formula  case  theory  remark  result
in-layer Mn interstitial defect in free-standing ML 2H-MoTe2  -  dielectric-dependent range-separated hybrid r²SCAN  such values missed their lab check  (+/0) donor level above the valence band 0.61 eV; (+/0) donor level below the conduction band 1.29 eV; Fermi-level position of the +1/0 charge-state transition, with the vacuum level as zero -4.79 eV; (0/-) acceptor level above the valence band 1.66 eV; (0/-) acceptor level below the conduction band 0.24 eV; Fermi-level position of the 0/-1 charge-state transition, with the vacuum level as zero -3.74 eV
H2 dissociation (H2* → 2 H*) on Ru(0001) with 9.8 preadsorbed NH per nm²  slab area 1.02 × 10⁻¹⁴ cm² per cell  harmonic transition-state theory on r²SCAN+rVV10//rev-vdW-DF2  the same calculation in rev-vdW-DF2 missed its lab check on clean surfaces' barriers; the layer rearranges into a higher form than its reference, and a lower one may exist; getting through the layer probably has a higher barrier  log10 of the rate constant of the forward reaction in s⁻¹ at 200 °C 12.4; log10 of the rate constant of the forward reaction in s⁻¹ at 300 °C 12.1; log10 of the rate constant of the forward reaction in s⁻¹ at 400 °C 12.0; lg(k_rev/s⁻¹) at 300 °C, site-normalised, unit coverages 9.9; log10 of the probability of reaction per impinging gas molecule at 300 °C, provided the layer does not block it -0.4